Computed values

Formula	Space group	Case	Functional	Remark	E_f [eV per atom]
MoReS2Se2	Cm, #8	ultrathin sheet, 1 monolayer	PET-OMAD-S (machine-learned potential)	doubtful: it includes the strain energy of another functional's geometry	-0.56
ZrTiSi2	Pmn21	-	PBEsol	-	-0.92
In4TeSeS2	Pm, #6	-	LDA	doubtful: it includes the strain energy of another functional's geometry	-0.49
InB2N3	Cmc21, #36	-	PBEsol	-	-0.67